DFT results

| formula | symmetry | case | functional | cell volume per atom [Å³ per atom] |
|---|---|---|---|---|
| KSrSb | F-43m | - | PBEsol | 41.5 |
| HfAu4 | I4/m, tetragonal | uniaxial [001] strain of +1% | MS1 | 17.3 |